Q: What does PBEsol on r2SCAN+rVV10 geometries give for a free-standing (001) film of 4 cation layers cut from monoclinic (P21/c) Hf0.5Zr0.5O2 (Hf and Zr in alternate planes, in-plane lattice relaxed, with areas as cut, bare) (remark: not checked against measurements)?
A: The energy of the crystal that it was cut from relative to the bulk monoclinic (P21/c) phase is 0.1 meV per cation.

Q: What does r2SCAN+rVV10 give for a Pca2_1 HfO2 (100) slab in vacuum (3 cation layers) (polar axis along c, clean surfaces) (remark: not checked against measurements)?
A: The energy of the crystal that it was cut from relative to the bulk monoclinic (P21/c) phase is 44.8 meV per cation.

Q: What does one-shot HSE06 on r2SCAN+rVV10 orbitals and geometries give for a Pca2_1 ZrO2 (111) slab in vacuum (3 cation layers) (polar axis along c, clean surfaces) (remark: not checked against measurements)?
A: The energy of the crystal that it was cut from relative to the bulk monoclinic (P21/c) phase is 62.4 meV per cation.